First-principles data

[LDA] Mo₂CuNiAl₈ (P4/mmm), neutral Cu-on-Mo antisite (CuMo) (next to 8 Al and 2 Cu), 24-atom cell: density of states within about 0.4 eV of the Fermi energy = 0.346 states/eV per atom
[optB88-vdW] Pt2SSe3 (P3m1), Sb substituting for Se (site 1 of 3), 1 in 12 (remark: doubtful: it includes the strain energy of another functional's geometry): substitution energy = 0.3 eV
[PBEsol] PtNi₇ (C2/m), substitutional Pd impurity at the Ni site (PdNi) (site 4 of 4), 14.3% Pd: lattice constant a = 8.804 Å, unit-cell parameter b = 5.084 Å, cell parameter along the c axis = 4.389 Å, average of the 12 shortest interatomic distances from the doping site = 2.557 Å, relative change in volume per atom = 4.874 %
[HSE06@PBE] chalcopyrite AgInS₂(110) slab (I4̄2d), 8.2 Å film: ionization energy = 6.6 eV
[PBE+D3(BJ)] Sn₃S₂Se₄ (Cm): mean interlayer d-spacing = 5.942 Å
[PBEsol] α-Ge(111) slab, 16.4 Å film, hydrogen-capped: nucleus-to-nucleus film thickness excluding hydrogen atoms = 13.84 Å, d_min (non-H atoms only) = 2.450 Å
[r²SCAN] Hg, (001) slab, about 8 Å thick: ionization energy = 5.4 eV
[PBE] In4SbAs3 (P-43m): formation energy from the elements = -0.2 eV/atom